First-principles data

Crystal	Symmetry	System	Functional	Remark	Result
MgAgAs-type ScAuSn	-	+3% uniaxial strain along [001]	RPBE	-	energy relative to the unstrained structure 4.887 meV/atom; uniaxial stress (tension positive) 2.247 GPa
tetragonal MgZn$_5$P$_4$	P-42m	-	PET-OMat-S (machine-learned potential)	-	softest optical mode frequency at q = 0 (negative if unstable) -71.96 cm⁻¹
monoclinic MnCoB$_2$	P2$_1$/m	-	PBEsol	-	ΔE$_f$ -0.44 eV per atom
trigonal Ta$_2$N	P-3m1	-	LDA	-	volume 12.9 Å^3/atom
monoclinic TaWCN	Cm	+3% uniaxial strain along [010]	PBEsol	-	volume 10.7 Å^3/atom
corundum-type Ga$_2$O$_3$	-	-3% biaxial strain in the (0001) plane	GFN1-xTB (tight binding)	-	energy relative to the unstrained structure 18.30 meV/atom; avg. in-plane stress (+ = tension) -9.770 GPa
orthorhombic MnPtNi$_2$	Pmm2	+2% biaxial strain in the (001) plane	PBEsol	-	net magnetization 1.29 μ_B/atom
ZrGeSiO6	P2	-	CHGNet 0.3.0 (machine-learned potential)	without LO-TO splitting	highest Γ-point phonon frequency 1027 cm⁻¹
orthorhombic Si$_2$CGe	Pmn2$_1$	+1.5% biaxial strain in the (001) plane, other dimensions held	revPBE+D3(BJ)+SOC	-	near-Fermi-level density of states (DOS, window half-width ≈ 0.2 eV) 0.121 states/eV per atom
monoclinic SnGeSe$_2$	Cm	-	rSCAN	-	volume 25.8 Å^3/atom
Sc3InGa2N6	C2	-	PET-MAD-S 1.6 (machine-learned potential)	-	ΔE$_f$ -1.12 eV per atom
Sr3Zr2SnO9	P4/mmm	-	r²SCAN	-	unit-cell parameter a 4.131 angstrom; c-axis lattice parameter 12.33 angstrom; theoretical density 5.588 g cm⁻³; average nearest-neighbor distance ⟨d$_{NN}$⟩ 2.221 angstrom
cubic InAl$_3$As$_4$	P-43m	-	GW (G₀W₀@PBE)	-	computed minimum direct band gap 1.870 eV
SnSi4C5	R3m	+0.75% shear strain between [1-100] and [0001]	PBE	-	electron effective mass 0.39 m_e
monoclinic HfZr$_2$SnS$_8$	C2/m	-	PBE	-	volume 24.1 Å^3/atom
ilmenite-type MnSnO$_3$	-	at 3 GPa	PBE0	-	net magnetization 0.00 μ_B/atom